| Compound | Space group | Case | Functional | Remark | Result | experiment |
|---|---|---|---|---|---|---|
| monoclinic Li2ZrO3 | C2/c | - | DFT-r2SCAN | - | Zr–neighbour distance averaged over the 6 closest atoms 2.099 Å | - |
| CoCsF3 | P6_3/mmc | (11-20)-oriented surface, 12.5 Å film | r²SCAN+rVV10 | - | calculated E_g 0.6 eV | - |
| NbFr2Br6 | Fm-3m | (110)-oriented surface, 11.4 Å film | HISS | - | calculated E_g 0.0 eV | - |
| FeCaPN | P4/nmm | - | DFT-PBEsol | without LO-TO splitting | highest-frequency Γ mode without LO–TO splitting 956 cm-1 | - |
| AuBa2N2 | P-1 | - | HSE12s | - | N(E) within ~0.4 eV of E_F 0.375 states/eV per atom | - |
| Ac2SiBr2 | P-3m1 | two-dimensional (2D) nanosheet, 1 layer | rev-vdW-DF2 | - | electron affinity 4.3 eV | - |
| FrAsSe3 | P2_1 | neutral Se-on-As antisite, 30-atom cell | DFT-HSE06 | doubtful | calculated largest spacing between adjacent energy levels near the Fermi level 0.988 eV | - |
| Ga3NAs2 | C222_1 | - | DFT-HSE06 | - | calculated largest spacing between adjacent energy levels near the Fermi level 1.088 eV; calculated HOMO-LUMO energy gap ΔE_HL 1.088 eV | - |
| InP | - | thin film exposing the (100) face, about 14 Å thick, with Sb for the outermost P | HISS | - | calculated E_g (direct) 1.042 eV | - |
| Al3Fe | P4_2/mnm | (001)-oriented surface, 15.7 Å film | HSEsol | - | calculated E_g 0.5 eV | - |
| BaSrGe2 | Pmc21 | neutral Ba vacancy, 32-atom cell | DFT-r2SCAN | doubtful: the result may have an error that comes from the set-up or the analysis | average displacement of first-nearest-neighbor atoms away from the defect site -0.047 Å | - |
| Zr2Mg3 | R-3m | substitutional Cd impurity at the Mg site (next to 9 Mg and 3 Zr), 8.33% Cd | DFT-HSE06 | - | N(E) within ~0.4 eV of E_F 0.525 states/eV per atom | - |
| HfY5N6 | C2/m | neutral Y vacancy defect (site 3 of 3), 36-atom cell | DFT-r2SCAN | - | average displacement of first-nearest-neighbor atoms away from the defect site 0.155 Å; max. displacement of host atoms 0.182 Å | - |
| Ag2BaGeS4 | I222 | (001)-oriented surface, 4.0 Å film | DFT-HSE06 | - | calculated E_g 3.2 eV | bulk Ag2BaGeS4 (tetragonal, I-42m): band gap 2.12 eV |
| TiW2NbO8 | Cmm2 | (010) surface, 6.9 Å film | PBEsol+DMFT | - | maximum PM-phase persistent d-shell moment 0.160 μ_B; largest instantaneous d-shell magnetic moment 1.453 μ_B; quasi-particle mass in units of the bare band mass 1.049 | - |
| TaCrC2 | P4/mmm | (110)-oriented surface, 8.6 Å film | r²SCAN+SOC | doubtful: it includes the strain energy of another functional's geometry | surface energy γ 1.8 J m⁻² | - |
| TlGeF2Br | P2_1/m | two-dimensional (2D) nanosheet, 1 layer | DFT (LDA) | - | ionization potential (IP) 6.0 eV | - |
| Zn2Hg3Cd2Te7 | Cm | substitutional Se impurity at the Te site (site 3 of 7), 1 in 21 | DFT (LDA) | - | calculated HOMO-LUMO energy gap ΔE_HL 0.000 eV | - |
| Sn2PtLa2 | C2/m | (010)-oriented surface, 4.6 Å film | BEEF-vdW | - | work function 3.2 eV | - |
| HgMgS2 | R-3m | (11-20)-oriented surface, 7.9 Å film | DFT-HSE06 | - | surface energy γ 0.2 J m⁻² | - |
| Ti2MgCaO6 | R3 | neutral Ca vacancy defect, 40-atom cell | DD-RSH-CAM | - | calculated HOMO-LUMO energy gap ΔE_HL 3.054 eV; net spin magnetic moment per cell 2 μ_B; largest on-site spin moment 0.638 μ_B | - |
| Ir8Fe3 | - | thin film exposing the (100) face, about 8 Å thick ({510} on the underlying cubic axes) | DFT-r2SCAN | - | net magnetization 1.0 Bohr magnetons per atom | - |
| Sn2CdPbSe2S2 | C2/m | - | DFT-r2SCAN | - | E_form -0.5 eV atom⁻¹ | - |
| ScLiK2Cl6 | I4/m | (100)-oriented surface, 3.4 Å film | DFT-r2SCAN | - | calculated E_g (direct) 2.589 eV | - |
| Au4Mn3 | I4/mmm | (110)-oriented surface, 9.3 Å film | DFT-r2SCAN | not the ground state | net magnetization 1.9 Bohr magnetons per atom | - |
| SrCsTeF | P4/nmm | - | DFT-r2SCAN | - | Debye temperature (elastic) 123.5 K | - |
| CoRuLaB2 | I-4m2 | neutral La self-interstitial, 25-atom cell | DFT-PBEsol | - | N(E) within ~0.4 eV of E_F 0.463 states/eV per atom | - |
| Al7Cu2Ni3PtCo | Amm2 | - | DFT-PBEsol | - | E_form -0.6 eV atom⁻¹ | - |
| Ni5AlPt8Hf2 | C2/m | close pair | r²SCAN+rVV10 | doubtful: it includes the strain energy of another functional's geometry | E_int of the pair (< 0 for attraction) 0.217 eV | - |
| SrAs2Se4 | P1 | - | DFT-PBEsol | - | effective mass of electrons 0.27 m_0 | - |
| Li | - | thin film exposing the (0001) face, about 15 Å thick, with Mn for the outermost Li | r²SCAN+SOC | - | work function 3.6 eV | - |
| La5Mg6Sr | Immm | - | PET-MAD-S 1.6 (machine-learned potential) | without LO-TO splitting | highest-frequency Γ mode without LO–TO splitting 194 cm-1 | - |